Computed values

Cs2Co3O6 (P1) / r2SCAN+U / mass density 4.55 g/cm³ / E_hull (compound itself excluded from the hull) 129 meV per atom